- 2H-BaNiO3, (0001)-plane biaxial strain: +2%, cell clamped out of plane: DFT (r2SCAN) avg. in-plane stress (+ = tension) 4.195 GPa
- Ba1 Cu2 O2 [I4_1/amd, No. 141], +3% (001) biaxial strain: DFT (PBEsol) (remark: doubtful) avg. in-plane stress (+ = tension) 2.545 GPa
- As1 Pb1 Pd5 [P4/mmm, No. 123], -2.4% (001) biaxial strain: r²SCAN+rVV10 avg. in-plane stress (+ = tension) -5.498 GPa
- Sn3Pb3STe5 [Cm], -2.4% biaxial strain in the (001) plane, other dimensions held: DFT (PBEsol) avg. in-plane stress (+ = tension) -3.381 GPa
- Cd2 S1 Se3 Te2 Zn4 [Cm, No. 8], (001)-plane biaxial strain: -3%, cell clamped out of plane: DFT (r2SCAN) avg. in-plane stress (+ = tension) -4.561 GPa
- Mg2 O4 Ti1 [Imma, No. 74], (010)-plane biaxial strain: -2.4%, cell clamped out of plane: DFT (r2SCAN) avg. in-plane stress (+ = tension) -9.550 GPa
- Al1 Co2 Ta2 [P4/mbm, No. 127], (001)-plane biaxial strain: +3%, cell clamped out of plane: DFT (PBEsol) avg. in-plane stress (+ = tension) 11.99 GPa
- Sc2ZnSb4 [P-4m2], -1.6% biaxial strain in the (001) plane: DFT (PBEsol) avg. in-plane stress (+ = tension) -1.901 GPa
- Ca1 Pt4 Sb4 Sr1 [P4mm, No. 99], +1.5% (001) biaxial strain: DFT (r2SCAN) avg. in-plane stress (+ = tension) 1.262 GPa
- Co2 Hf1 In2 Ir2 Zr1 [P-4m2, No. 115], (001)-plane biaxial strain: -2.4%, cell clamped out of plane: DFT (LDA) avg. in-plane stress (+ = tension) -10.87 GPa
- Hf1 Te6 Ti2 [P-31m, No. 162], -2.4% (0001) biaxial strain: r²SCAN+D3(BJ) avg. in-plane stress (+ = tension) -2.275 GPa
- MnPt2Al [Cmmm], +1% biaxial strain in the (010) plane: DFT (r2SCAN) (remark: not the ground state) avg. in-plane stress (+ = tension) 2.124 GPa
- Al2 Mg6 Sr1 [P4/mmm, No. 123], +1.5% (001) biaxial strain: DFT (r2SCAN) avg. in-plane stress (+ = tension) 0.397 GPa
- Ag3 Cu3 In2 [R-3m, No. 166], +1.5% (10-10) biaxial strain: DFT (r2SCAN) avg. in-plane stress (+ = tension) 0.737 GPa
- AuIn2 [Pnma], +2% biaxial strain in the (010) plane: DFT (r2SCAN) avg. in-plane stress (+ = tension) 1.423 GPa
- Au3 Cr1 [Pm-3m, No. 221], +1% (001) biaxial strain: DFT (r2SCAN) avg. in-plane stress (+ = tension) 0.996 GPa
- Mo2 Si4 Ta1 Ti1 [Pmm2, No. 25], -2.4% (100) biaxial strain: DFT (r2SCAN) avg. in-plane stress (+ = tension) -6.375 GPa
- Hf1 O6 V3 [R-3, No. 148], (0001)-plane biaxial strain: -2.4%, cell clamped out of plane: DFT (PBEsol) avg. in-plane stress (+ = tension) -8.969 GPa
- Co1 Sn4 [P4/nbm, No. 125], +0.5% (001) biaxial strain: DFT (PBEsol) avg. in-plane stress (+ = tension) 0.921 GPa
- Ba3 O9 Sc4 [R-3, No. 148], -2% (0001) biaxial strain: DFT (PBEsol) avg. in-plane stress (+ = tension) -6.270 GPa
- La1 Nd2 O1 Sn1 [P4/mmm, No. 123], +2% (001) biaxial strain: DFT (PBEsol) avg. in-plane stress (+ = tension) 2.783 GPa
- Hf5 Zn3 [P4/mmm, No. 123], -3% (001) biaxial strain: DFT (PBEsol) avg. in-plane stress (+ = tension) -2.375 GPa
- Cr1 Ni2 Rh1 [F222, No. 22], (001)-plane biaxial strain: +2.4%, cell clamped out of plane: MACE-MPA-0 (machine-learned potential) avg. in-plane stress (+ = tension) 9.368 GPa
- Fe5 Si1 [P-62m, No. 189], +1% (0001) biaxial strain: DFT (PBEsol) avg. in-plane stress (+ = tension) 5.537 GPa
- Ge1 Ni2 Si1 [P4/nmm, No. 129], +1.5% (001) biaxial strain: DFT (r2SCAN) avg. in-plane stress (+ = tension) 3.698 GPa
- Heusler MnCo2Ge, -3% (001) biaxial strain: DFT (r2SCAN) avg. in-plane stress (+ = tension) -8.921 GPa
- Cs2 Pd1 S2 [Cmc2_1, No. 36], (100)-plane biaxial strain: -3.6%, cell clamped out of plane: DFT (PBEsol) avg. in-plane stress (+ = tension) -3.223 GPa
- B1 Ca1 N1 Pd1 [P4/nmm, No. 129], +3% (110) biaxial strain: hybrid DFT (HSE06) avg. in-plane stress (+ = tension) 6.961 GPa
- PdSn4 [Ccce], +1% biaxial strain in the (001) plane: DFT (PBEsol) avg. in-plane stress (+ = tension) 1.053 GPa
- Zn2GaAl [C2/m], +2.4% biaxial strain in the (001) plane: DFT (PBEsol) avg. in-plane stress (+ = tension) 1.132 GPa
- C17H15NO4 [P1, No. 1], +2% (001) biaxial strain: r²SCAN+D3(BJ) avg. in-plane stress (+ = tension) 0.163 GPa
- Ba2 O4 Si1 [P2_1/m, No. 11], -3.6% (100) biaxial strain: DFT (r2SCAN) avg. in-plane stress (+ = tension) -3.329 GPa